{"formula": "bare Ru(0001)", "case": "ordered monolayer of the alkyne C8H6 (R-C≡CH → RCC* + ½ H2, R = phenyl), 3.17 molecules per nm², 1 per cell", "xc": "rev-vdW-DF2", "remark": "this kind of calculation missed its lab check", "adlayer thickness from the outermost atom of the uncoated surface to that of the adsorbates, disregarding hydrogen [Å]": 5.1}